| formula | symmetry | system | theory | remark | result |
|---|---|---|---|---|---|
| trigonal barium metatantalate | P-31m | Fe$_{Ta}$ | r²SCAN with HSE06 band edges | - | transition level ε(−3/−2) measured from the VBM 5.28 eV; transition level ε(−3/−2) measured down from the CBM 0.65 eV |
| fergusonite LaNbO4 | C2/c | interstitial La | hybrid DFT (HSE06) | - | transition level ε(+2/+3) measured from the VBM 3.53 eV; transition level ε(+2/+3) measured down from the CBM 1.84 eV |
| chalcopyrite AgGaSe2 | - | Tm-on-Ag substitution | r²SCAN+rVV10 with HSE06 band edges | further charges may be stable; 4f levels left out | transition level ε(+1/+2) measured from the VBM 1.38 eV; transition level ε(+1/+2) measured down from the CBM 0.06 eV; transition level ε(0/+1) measured from the VBM 1.42 eV; transition level ε(0/+1) measured down from the CBM 0.01 eV |
| monoclinic HfO2 | P21/c | Sc on Hf's site next to Y on Hf's site | PBE0 | the host may rearrange around Sc_Hf–Y_Hf(+1) | transition level ε(0/+1) measured from the VBM 0.78 eV |
| monoclinic disilver carbonate | - | Ag$_{i}$ | r²SCAN with HSE06 band edges | further charges may be stable | transition level ε(−1/+1) measured from the VBM 1.43 eV; transition level ε(−1/+1) measured down from the CBM 0.45 eV |
| stannite-type Cu$_2$HgGeS$_4$ | - | F$_{S}$ | r²SCAN with HSE06 band edges | - | transition level ε(−1/+1) measured from the VBM 0.94 eV; transition level ε(−1/+1) measured down from the CBM 0.15 eV |
| monoclinic sodium monosilicide | C2/c | Ga$_{Si}$, 8f site, fractional coordinates 0.06, 0.2, 0.69 | r²SCAN with HSE06 band edges | - | transition level ε(0/+1) measured from the VBM 0.29 eV; transition level ε(0/+1) measured down from the CBM 1.39 eV; transition level ε(−1/0) measured from the VBM 0.69 eV; transition level ε(−1/0) measured down from the CBM 0.99 eV |
| 2H-tungsten(IV) sulfide | P6$_3$/mmc | Va$_{W}$–H$_{i}$ | hybrid DFT (HSE06) | - | transition level ε(−1/0) measured from the VBM 0.34 eV; transition level ε(−1/0) measured down from the CBM 1.17 eV; transition level ε(−2/−1) measured from the VBM 0.88 eV; transition level ε(−2/−1) measured down from the CBM 0.63 eV |
| orthorhombic Lu$_3$B$_5$O$_{12}$ | Pmna | Be$_{B}$, Wyckoff site 8i, x = 0.2, y = 0.47, z = 0.85 | r²SCAN with HSE06 band edges | further charges may be stable | transition level ε(−1/0) measured from the VBM 1.36 eV; transition level ε(−1/0) measured down from the CBM 5.81 eV |
| 4H-SiC | P63mc | Be on Si's site next to Sc on Si's site | DFT (r2SCAN) | Be_Si–Sc_Si(+1) can rearrange into a lower defect; Be_Si–Sc_Si can rearrange into a lower defect | transition level ε(0/+1) measured from the VBM -0.10 eV |
| monoclinic Be$_2$Ge$_2$As$_3$P | C2 | Va$_{Be}$ | r²SCAN with HSE06 band edges | - | transition level ε(+1/+2) measured from the VBM 0.23 eV; transition level ε(+1/+2) measured down from the CBM 1.10 eV; transition level ε(−2/−1) measured from the VBM 0.46 eV; transition level ε(−2/−1) measured down from the CBM 0.86 eV |
| tetragonal MgAs$_4$ | P4$_1$2$_1$2 | Si$_{As}$, 8b (0.07, 0.68, 0.8) | r²SCAN with HSE06 band edges | - | transition level ε(0/+1) measured from the VBM 0.20 eV; transition level ε(0/+1) measured down from the CBM 1.27 eV; transition level ε(−1/0) measured from the VBM 0.35 eV; transition level ε(−1/0) measured down from the CBM 1.12 eV |
| triclinic C$_{28}$H$_{16}$Cu$_2$FeN$_{12}$ | P-1 | S$_{N}$, Wyckoff site 2i, x = 0.2, y = 0.79, z = 0.02 | r²SCAN+rVV10 with HSE06 band edges | - | transition level ε(0/+1) measured from the VBM 0.96 eV; transition level ε(0/+1) measured down from the CBM 1.76 eV; transition level ε(−1/0) measured from the VBM 2.54 eV; transition level ε(−1/0) measured down from the CBM 0.18 eV |
| burpalite (Na$_2$CaZrSi$_2$O$_7$F$_2$) | - | Va$_{F}$, 4e site (0.13, 0.61, 0.52) | DD-RSH-CAM | - | transition level ε(0/+1) measured from the VBM 7.17 eV; transition level ε(0/+1) measured down from the CBM 2.30 eV; transition level ε(−1/0) measured from the VBM 8.62 eV; transition level ε(−1/0) measured down from the CBM 0.85 eV |
| 2H-aluminium nitride | - | Zn$_{Al}$–Zn$_{Al}$ | DFT (r2SCAN) | - | transition level ε(0/+1) measured from the VBM -0.08 eV; transition level ε(−1/0) measured from the VBM 0.46 eV; transition level ε(−2/−1) measured from the VBM 1.47 eV |
| cubic Cd$_3$ZnS$_4$ | P-43m | N$_{S}$ | r²SCAN with HSE06 band edges | - | transition level ε(+2/+3) measured from the VBM 0.18 eV; transition level ε(+2/+3) measured down from the CBM 2.15 eV; transition level ε(−1/0) measured from the VBM 0.67 eV; transition level ε(−1/0) measured down from the CBM 1.66 eV |